First-principles data

(2×2) oxygen-covered Ru(0001) surface (¼ ML in threefold hcp sites), reaction HfCl4 → HfCl3* + Cl* at a full inhibitor layer of butanethiol (bound by BuSH → C4H9S* + ½ H2; 5.7 per nm²), less one molecule per cell,, supercell area 1.76 nm², p_gas = 10 Pa | transition-state theory on r²SCAN+rVV10 (remark: not checked against measurements; from a constrained structure, not a true saddle; the inhibitors move aside, over an unknown barrier; the reference layer relaxed to a lower form; the top may be a constrained point on the way into the layer; with estimated vibrations) | Arrhenius Ea of the reaction from the adsorbed state at 250 °C 0.69 eV | log10(A / s⁻¹) for the reaction from the adsorbed state at 250 °C 12.1 | lg(k/s⁻¹) for the reaction starting from the adsorbed state, 250 °C 5.4 | base-10 logarithm of the reverse rate coefficient in s⁻¹ at 250 °C 1.0 | log10(r_fwd / s⁻¹) per site at 250 °C, reverse reaction neglected -4.6
amorphous HfO2 with 6.7 F per nm², reaction HfCl4 → HfCl3* + Cl*, 1.19 nm² cell, gas at 10 Pa | transition-state theory on optB88-vdW//r²SCAN+rVV10 (remark: r2SCAN+rVV10 missed its lab check on sticking probabilities; a lower path may exist; an unconfirmed saddle; includes a rearrangement of the surface; one patch of a glass that a learned potential made; the saddle may be that of another motion; the slab has a lower form; with estimated vibrations) | Arrhenius Ea of the reaction from the adsorbed state at 250 °C 0.47 eV | lg(k/s⁻¹) for the reaction starting from the adsorbed state, 250 °C 8.2 | log10(r_fwd / s⁻¹) per site at 250 °C, reverse reaction neglected 4.1
bare W(110) surface, reaction Hf(MeCp)2Me(OMe) → Hf(MeCp)2(OMe)* + Me* (Hf(MeCp)2Me(OMe) = methoxo(methyl)bis(methylcyclopentadienyl)hafnium) at a full inhibitor layer of aniline (bound by aniline → C6H6N* + ½ H2; 2.7 per nm²), less one molecule per cell,, supercell area 1.48 nm², p_gas = 10 Pa | transition-state theory on optB88-vdW//r²SCAN+rVV10 (remark: not checked against measurements; a lower path may exist; an unconfirmed saddle; with estimated vibrations) | Arrhenius Ea of the reaction from the adsorbed state at 250 °C 0.93 eV | lg(k/s⁻¹) for the reaction starting from the adsorbed state, 250 °C 0.8 | log10(r_fwd / s⁻¹) per site at 250 °C, reverse reaction neglected -2.7
bare Cu(100) surface, reaction [C4H9S]* + Hf(NMe2)4 → NMe2* + [C4H9S]Hf(NMe2)3* (Hf(NMe2)4 = tetrakis(dimethylamido)hafnium) at a full inhibitor layer of butanethiol (bound by BuSH → C4H9S* + ½ H2; 5.9 per nm²), supercell area 1.01 nm², p_gas = 10 Pa | transition-state theory on r²SCAN+rVV10 (remark: not checked against measurements; a higher saddle may lie on the way; a surface atom is drawn up, over an unknown barrier; an inhibitor lifts off the surface, over an unknown barrier; from a constrained structure, not a true saddle; includes a rearrangement of the surface; the top may be a constrained point on the way into the layer; with estimated vibrations) | Arrhenius Ea of the reaction from the adsorbed state at 250 °C 2.96 eV | log10(A / s⁻¹) for the reaction from the adsorbed state at 250 °C 9.9 | lg(k/s⁻¹) for the reaction starting from the adsorbed state, 250 °C -18.7 | log10(r_fwd / s⁻¹) per site at 250 °C, reverse reaction neglected -27.9
amorphous MoO3 with 4.1 OH per nm² (a model of molybdenum's native oxide), carrying the product of O-H* + Ru(acac)2(CO)2 → O-Ru(acac)(CO)2* + Hacac, reaction Ru(acac)(CO)2* + H2 → RuH(CO)2* + Hacac, supercell area 1.46 nm², p_gas = 10 Pa | transition-state theory on rev-vdW-DF2//r²SCAN+rVV10 (remark: not checked against measurements; a lower path may exist; one patch of a glass that a learned potential made; the precursor's own reaction is doubtful) | Arrhenius Ea of the reaction from the adsorbed state at 250 °C 1.88 eV | lg(k/s⁻¹) for the reaction starting from the adsorbed state, 250 °C -6.3 | base-10 logarithm of the reverse rate coefficient in s⁻¹ at 250 °C -4.7 | log10 of the fraction of impinging molecules that react at 250 °C -19.3
amorphous Si3N4 with 4.3 F and 4.3 NH per nm², reaction Ru(PhEt)(Et-chd) → Ru(PhEt)* + Et-chd (Ru(PhEt)(Et-chd) = (1-ethyl-1,4-cyclohexadiene)(ethylbenzene)ruthenium), 1.16 nm² cell, gas at 10 Pa | transition-state theory on optB88-vdW//r²SCAN+rVV10 (remark: r2SCAN+rVV10 missed its lab check on sticking probabilities; a higher saddle may lie on the way; a lower path may exist; an approximate top, which may be no true saddle; crowded by its periodic images; its edge-sharing tetrahedra may be unusually reactive; one patch of a glass that a learned potential made; the slab has a lower form) | Arrhenius Ea of the reaction from the adsorbed state at 250 °C 1.96 eV | lg(k/s⁻¹) for the reaction starting from the adsorbed state, 250 °C -5.1
clean c-TaN(100), distorted, reaction [C2H5O]* + Hf(NMe2)4 → NMe2* + [C2H5O]Hf(NMe2)3 (Hf(NMe2)4 = tetrakis(dimethylamido)hafnium) at a full inhibitor layer of ethanol (bound by EtOH → C2H5O* + ½ H2; 7.8 per nm²), supercell area 1.54 nm², p_gas = 10 Pa | transition-state theory on r²SCAN+rVV10 (remark: not checked against measurements; a structure isn't fully relaxed; a surface atom is drawn up, over an unknown barrier; from a constrained structure, not a true saddle; its electronic state is in doubt; the ideal slab's distortion is peculiar to this cell; with estimated vibrations) | Arrhenius Ea of the reaction from the adsorbed state at 250 °C 3.94 eV | log10(A / s⁻¹) for the reaction from the adsorbed state at 250 °C 6.6 | lg(k/s⁻¹) for the reaction starting from the adsorbed state, 250 °C -31.4 | log10 of the fraction of impinging molecules that react at 250 °C -46.0
clean (100)-oriented TiN surface, reaction [C4H9S]* + CCTBA → [C4H9S]Co2(CO)5(C6H10)* + CO (CCTBA = dicobalt hexacarbonyl tert-butylacetylene) at a full inhibitor layer of butanethiol (bound by BuSH → C4H9S* + ½ H2; 5.6 per nm²), less one molecule per cell,, supercell area 1.78 nm², p_gas = 10 Pa | transition-state theory on rev-vdW-DF2//r²SCAN+rVV10 (remark: not checked against measurements; a structure isn't fully relaxed; from a constrained structure, not a true saddle; its electronic state is in doubt; the reference layer relaxed to a lower form; with estimated vibrations) | Arrhenius Ea of the reaction from the adsorbed state at 250 °C 4.72 eV | lg(k/s⁻¹) for the reaction starting from the adsorbed state, 250 °C -32.5
bare Co(0001), reaction MoCl5 → MoCl4* + Cl* at a full inhibitor layer of butylphosphonic acid (bound by BuPO3H2 → PC4H10O3* + ½ H2; 5.4 per nm²), 1.47 nm² cell, gas at 10 Pa | transition-state theory on rev-vdW-DF2//r²SCAN+rVV10 (remark: not checked against measurements; a surface atom is drawn up, over an unknown barrier; an upper limit; from a constrained structure, not a true saddle; the adsorbed precursor is ionized, so this holds only at about one per cell; the true top may be higher; with estimated vibrations) | Arrhenius Ea of the reaction from the adsorbed state at 400 °C 4.58 eV | lg(k/s⁻¹) for the reaction starting from the adsorbed state, 400 °C -22.2
bare Mo(110) surface, reaction Mo(MeCp)(CO)2(NO) → O* + C8H7MoNO2* (Mo(MeCp)(CO)2(NO) = dicarbonyl(methylcyclopentadienyl)(nitrosyl)molybdenum) at a full inhibitor layer of aniline (bound by aniline → C6H6N* + ½ H2; 2.6 per nm²), supercell area 1.54 nm², p_gas = 10 Pa | transition-state theory on rev-vdW-DF2//r²SCAN+rVV10 (remark: not checked against measurements; other bonds change too; the inhibitors move aside, over an unknown barrier; with estimated vibrations) | Arrhenius Ea of the reaction from the adsorbed state at 250 °C 0.47 eV | lg(k/s⁻¹) for the reaction starting from the adsorbed state, 250 °C 5.1 | log10(r_fwd / s⁻¹) per site at 250 °C, reverse reaction neglected -3.7
amorphous SiO2 with 4.1 OH per nm², reaction O-H* + Ru(EtCp)(NC4H4) → O-Ru(EtCp)* + pyrrole (Ru(EtCp)(NC4H4) = (ethylcyclopentadienyl)(pyrrolyl)ruthenium) at a full inhibitor layer of (dimethylamino)trimethylsilane (bound by SiMe3(NMe2) + H* → SiC3H9* + C2H7N; 2.8 per nm²), 1.45 nm² cell, gas at 10 Pa | transition-state theory on r²SCAN+rVV10 (remark: not checked against measurements; one patch of a glass that a learned potential made; the slab has a lower form; with estimated vibrations) | Arrhenius Ea of the reaction from the adsorbed state at 250 °C 0.64 eV | log10(A / s⁻¹) for the reaction from the adsorbed state at 250 °C 12.1 | lg(k/s⁻¹) for the reaction starting from the adsorbed state, 250 °C 5.9 | log10 of the fraction of impinging molecules that react at 250 °C -11.1
amorphous Al2O3 with 7.2 F per nm², reaction Ru(EtCp)2 → Ru(EtCp)* + EtCp* (Ru(EtCp)2 = bis(ethylcyclopentadienyl)ruthenium), 1.11 nm² cell, gas at 10 Pa | transition-state theory on optB88-vdW//r²SCAN+rVV10 (remark: r2SCAN+rVV10 missed its lab check on sticking probabilities; an unconfirmed saddle; crowded by its periodic images; one patch of a glass that a learned potential made; the saddle may be that of another motion; the slab has a lower form; with estimated vibrations) | Arrhenius Ea of the reaction from the adsorbed state at 250 °C 3.30 eV | lg(k/s⁻¹) for the reaction starting from the adsorbed state, 250 °C -18.9 | base-10 logarithm of the reverse rate coefficient in s⁻¹ at 250 °C 9.9 | log10(r_fwd / s⁻¹) per site at 250 °C, reverse reaction neglected -20.0
hydroxylated monoclinic ZrO₂(-111), with 4.5 bridging OH per nm², carrying the product of O-H* + MoOCl₄ → O-MoOCl₃* + HCl, reaction MoOCl3* + H2 → MoHOCl2* + HCl, supercell area 1.33 nm², p_gas = 10 Pa | transition-state theory on optB88-vdW//r²SCAN+rVV10 (remark: not checked against measurements) | Arrhenius Ea of the reaction from the adsorbed state at 250 °C 1.33 eV | lg(k/s⁻¹) for the reaction starting from the adsorbed state, 250 °C -1.3 | base-10 logarithm of the reverse rate coefficient in s⁻¹ at 250 °C 10.3 | log10 of the fraction of impinging molecules that react at 250 °C -14.5
amorphous TiO2 with 4.1 OH per nm², reaction O-H* + TiCl4 → O-TiCl3* + HCl at a full inhibitor layer of acetylacetone (enol) (bound by Hacac + OH* → C5H7O2* + H2O; 2.0 per nm²), 1.46 nm² cell, gas at 10 Pa | transition-state theory on r²SCAN+rVV10 (remark: not checked against measurements; from a constrained structure, not a true saddle; one patch of a glass that a learned potential made; the products lie above the transition state; with estimated vibrations) | Arrhenius Ea of the reaction from the adsorbed state at 250 °C 0.43 eV | log10(A / s⁻¹) for the reaction from the adsorbed state at 250 °C 13.1 | lg(k/s⁻¹) for the reaction starting from the adsorbed state, 250 °C 9.0 | log10 of the fraction of impinging molecules that react at 250 °C -0.1
hydroxylated w-ZnO(0001) with 5.6 bridging OH nm⁻², reaction O-[C3H9Si]* + HfCl4 → O-HfCl3* + [C3H9Si]Cl at a full inhibitor layer of (dimethylamino)trimethylsilane (bound by SiMe3(NMe2) + H* → SiC3H9* + C2H7N; 2.8 per nm²), supercell area 1.44 nm², p_gas = 10 Pa | transition-state theory on r²SCAN+rVV10 (remark: not checked against measurements; from a constrained structure, not a true saddle; the polar slab has an unscreened field; the top may be a constrained point on the way into the layer; with estimated vibrations) | Arrhenius Ea of the reaction from the adsorbed state at 250 °C 0.47 eV | log10(A / s⁻¹) for the reaction from the adsorbed state at 250 °C 12.1 | lg(k/s⁻¹) for the reaction starting from the adsorbed state, 250 °C 7.6 | log10 of the fraction of impinging molecules that react at 250 °C -6.8
bare Ta(110) surface, reaction HfCl4 → HfCl3* + Cl* at a full inhibitor layer of aniline (bound by aniline → C6H6N* + ½ H2; 2.4 per nm²), supercell area 1.23 nm², p_gas = 10 Pa | transition-state theory on optB88-vdW//r²SCAN+rVV10 (remark: not checked against measurements; an unconfirmed saddle; with estimated vibrations) | Arrhenius Ea of the reaction from the adsorbed state at 250 °C 0.70 eV | lg(k/s⁻¹) for the reaction starting from the adsorbed state, 250 °C 6.3 | base-10 logarithm of the reverse rate coefficient in s⁻¹ at 250 °C 8.2 | log10(r_fwd / s⁻¹) per site at 250 °C, reverse reaction neglected 0.7